1. ZnC$_{4}$H$_{4}$Se$_{3}$S (P1, #1): DFT (r2SCAN) (remark: doubtful) directional harmonic mean hole mass ⟨1/m$_{h}$*⟩⁻¹ 2.412 m_0
2. ZnPtSr$_{2}$N (P4/mmm, #123): hybrid DFT (HSE06) B$_{0}$ 62 GPa
3. PtIrScZn (F-43m, #216): r2SCAN+rVV10 mean atomic volume 15 A^3/atom
4. Rb$_{4}$H$_{4}$TeS$_{3}$ (Cm, #8): DFT (r2SCAN) B$_{0}$ 15 GPa
5. GaCd$_{2}$AgS$_{4}$ (I-42m, #121): MACE-MPA-0 (machine-learned potential) E$_{f}$ -0.6 eV per atom
6. Ca3Cu2 (P-3m1): r2SCAN+SOC mean atomic volume 27 A^3/atom
7. RhAuO$_{2}$ (P6$_{3}$/mmc, #194): optB88-vdW mean atomic volume 13 A^3/atom
8. Ca$_{2}$AsPS$_{6}$ (R3, #146): DFT-LDA E$_{f}$ -1.0 eV per atom
9. Li$_{4}$HF$_{3}$ (Pm-3m, #221), shear strain of +0.75% between the [110] and [001] directions: DFT-LDA theoretical E$_{gap}$ 7.0 eV
10. wurtzite-derived beryllium silicon nitride, at 2.5 GPa: hybrid DFT (HSE06) theoretical E$_{gap}$ 6.5 eV
11. GaAuCs$_{2}$H$_{6}$ (Cm, #8): rMS-RPBEl (remark: doubtful: it includes the strain energy of another functional's geometry) E$_{f}$ -0.1 eV per atom
12. Ca$_{2}$Cs$_{2}$AsP (P4mm, #99): DFT (PBEsol) (remark: without LO-TO splitting) highest phonon wavenumber at q = 0 (without LO–TO splitting) 235 cm⁻¹
13. PbHgCuAgSe$_{4}$ (I-4, #82): DFT (PBEsol) E$_{f}$ -0.2 eV per atom
14. InTlH$_{2}$S$_{2}$ (P-1, #2): B3LYP theoretical E$_{gap}$ 2.1 eV
15. CdMgO$_{2}$ (R-3m, #166), under biaxial strain of +2.4% in the (0001) plane: DFT (r2SCAN) mean atomic volume 12 A^3/atom
16. ZnBeCaTe$_{3}$ (P3m1, #156): DFT (PBEsol) directional harmonic mean hole mass ⟨1/m$_{h}$*⟩⁻¹ 0.438 m_0
17. ordered PbS<sub>0.25</sub>Se<sub>0.25</sub>Te<sub>0.5</sub> (R-3m): DFT-LDA E$_{f}$ -0.5 eV per atom
18. WTi$_{2}$ (I4/mmm, #139): DFT (PBEsol) B$_{0}$ 152 GPa
19. Ga$_{2}$Te$_{2}$Se (I4$_{1}$md, #109): PET-OMat-S (machine-learned potential) max. Γ phonon freq. (computed cell) 264.0 cm⁻¹
20. PdCuTi$_{6}$ (Pm-3, #200): EAM (force field) isotropic shear modulus μ (Hill approximation) 22.06 GPa, isotropic Young's modulus in the Voigt–Reuss–Hill (VRH) scheme 61.90 GPa, elastic tensor component C$_{11}$ 212.8 GPa, elastic tensor component C$_{12}$ 52.54 GPa, elastic tensor component C$_{44}$ 5.50 GPa, isotropic Poisson ratio (VRH) 0.403
21. magnesium gallium selenide (Fd-3m, #227): DFT (r2SCAN) effective mass of electrons 0.36 m_0
22. TaWSe3Te (P3m1): r2SCAN+rVV10 electronic DOS in a window of about ±0.2 eV centered on the Fermi energy 0.493 states/eV per atom
23. ScAs$_{3}$Se$_{2}$Te$_{4}$ (R3m, #160): r2SCAN+SOC (remark: doubtful: it includes the strain energy of another functional's geometry) E$_{f}$ -0.4 eV per atom
24. 3R-niobium disulfide, under biaxial strain of -0.5% in the (0001) plane: HSEsol electronic DOS in a window of about ±0.2 eV centered on the Fermi energy 0.718 states/eV per atom, average Fermi velocity 2.874 10⁵ m/s